Simulation summary

Rh(acac)(CO) + GeH₄ → RhH(GeH₃)(acac)(CO) (oxidative addition, gas phase), acac: acetylacetonate | ωB97M-V//ωB97X-D3(BJ) (remark: this method missed its lab check on transition metals' reaction enthalpies) | ΔH_rxn at 298 K: -149.5 kJ mol⁻¹ | reaction Gibbs energy ΔrG at 100 °C and 1 bar: -95.7 kJ mol⁻¹ | reaction Gibbs energy ΔrG at 200 °C and 1 bar: -80.8 kJ mol⁻¹ | reaction Gibbs energy ΔrG at 300 °C and 1 bar: -66.0 kJ mol⁻¹ | reaction Gibbs energy ΔrG at 400 °C and 1 bar: -51.3 kJ mol⁻¹
the gas-phase protolysis WH2(O)F2 + H2 → WH3(O)F + HF | CCSD(T)//ωB97X-D3(BJ) (remark: the same calculation in ωB97M-V missed its lab check on transition metals' reaction enthalpies) | ΔH_rxn at 298 K: 72.5 kJ mol⁻¹
vapor-phase conversion of PtCl₂(CO)₂ into PtH(PH₂)Cl₂(CO)₂ via PH₃ oxidative addition | PBE0-D3(BJ)//ωB97X-D3(BJ) (remark: the same calculation in ωB97M-V missed its lab check on transition metals' reaction enthalpies) | ΔH_rxn at 298 K: 79.4 kJ mol⁻¹
gas-phase reaction MoO(CH₃O)₂Cl₂ + CH₃OH → MoO(CH₃O)₃Cl + HCl | CCSD(T)//ωB97X-D3(BJ) (remark: the same calculation in ωB97M-V missed its lab check on transition metals' reaction enthalpies) | ΔH_rxn at 298 K: 16.6 kJ mol⁻¹